First-principles data

With r2SCAN meta-GGA, we obtain for monoclinic Tl2RbClBr2 (Cm) an energy relative to the composition-weighted average of Tl3ClBr2 and Rb3ClBr2 in their P-3m1 forms of 0.908 meV atom⁻¹.